[r²SCAN ΔSCF on HSE06 geometries] Si3N4/GaN (polar faces), N atom (bonded to 4 Si at 1.75 to 1.93 Å; 2.1 Å from the defect's centre; 4.2 Å into the amorphous Si3N4 from the interface at the N face (000-1) of GaN) at an N vacancy (charge +1; 4.0 Å into the amorphous Si3N4 from the interface at the N face (000-1) of GaN) in a stack (remark: atoms' shifts narrowly missed their lab check; one small model of the interface; includes this model's interface dipole): core-level N 1s binding-energy shift (relative to the mean line inside the GaN without the defect) = 1.69 eV
[PBEsol ΔSCF on r²SCAN+rVV10 geometries] hydroxylated wurtzite ZnO(10-10), with 3.0 terminal OH, 3.0 bridging OH and 3.0 H2O per nm², N atom (in C8H25HfN4; bonded to 2 C and Hf; one of 3 alike) of reacted Hf(NMe2)4 (turned into C8H25HfN4 (with H from the slab, on O)), coverage 0.75 per nm² (remark: not checked against measurements; other products may be lower): core-level N 1s binding-energy shift (relative to N bonded to 2 C and Hf in gaseous Hf(NMe2)4) = -0.71 eV
[r²SCAN ΔSCF] aluminum nitride (AlN), magnesium–zirconium complex (Mg_Al–Zr_Al), charge 0, atom: N with 2 Al at 1.86 Å, 1 Zr at 1.99 Å and 1 Mg at 2.07 Å, 2.0 Å from the defect (remark: such values missed their lab check): core-level N 1s binding-energy shift (relative to the perfect crystal) = -0.40 eV, initial-state part of the N 1s shift (relative to the perfect crystal) = -0.12 eV, final-state (screening) part of the N 1s shift (relative to the perfect crystal) = -0.28 eV
[HSE06 ΔSCF on r²SCAN+rVV10 geometries] hydroxylated monoclinic HfO2(-111), with 2.3 terminal OH and 2.3 bridging OH per nm², N atom (bonded to 2 H and C, and to Hf of the surface; donating an H bond to O) of intact adsorbed tBuNH2, coverage 0.76 per nm² (remark: not checked against measurements): core-level N 1s binding-energy shift (relative to N bonded to 2 H and C in gaseous tBuNH2) = -0.30 eV